Simulation summary

## monoclinic ordered ZrSe₁.₅S₀.₅ in Cm, 2D sheet, 1-layer slab
PET-OMat-S+D3(BJ) (machine-learned potential) results
formation energy: -1.32 eV atom⁻¹